Task: estimate the HSE06 result for BaC₄O₄ [I4/mcm] (window: 120 400) (remark: with a line 99% as strong at 165 cm⁻¹).
Answer: dominant Raman peak position (HSE06, 120–400 cm⁻¹ window) 132 1/cm